Simulation summary

DFT (r2SCAN) predicts that BrCdCsI2 in Pmmm (uniaxially strained by +1.2% along [010]) has a calculated Eg of 1.86 eV.
PET-MAD-S 1.6 (machine-learned potential) gives Be4PbSSe4 in Imm2 an atomic volume of 19.9 Å^3/atom.
DFT (PBE) gives a sheet of TlI (+2% biaxial strain in its plane) an electron affinity of 2.66 eV.
PBE+D3 gives In2O6Zn3 in P3m1 (remark: doubtful: it includes the strain energy of another functional's geometry) a formation enthalpy of -1.46 eV per atom.
r2SCAN+D3(BJ) predicts that SSeTa in R3m has an average nearest-neighbour interatomic distance of 2.507 Å and a ⟨d⟩ from the Ta site to its 6 NNs of 2.529 Å.
rev-vdW-DF2 gives PbZnBiCl in P-6m2 (+2% biaxial strain in the (0001) plane, other dimensions held) an electronic density of states near the Fermi level (within about 0.2 eV) of 0.285 states/eV per atom and an average in-plane stress (σxx + σyy)/2 (tensile > 0) of 1.421 GPa.
MACE-MPA-0 (machine-learned potential) gives O8TiZr3 in I-42m (-0.75% biaxial strain parallel to (001)) a total energy per atom referenced to zero strain of 1.854 meV per atom and an average in-plane stress (σxx + σyy)/2 (tensile > 0) of -3.452 GPa.
DFT (PBE) predicts that BiBrCa2 in P-6m2 (remark: doubtful: the gap is so narrow that the bands may be crossed or inverted) has a calculated smallest direct gap of 0.107 eV.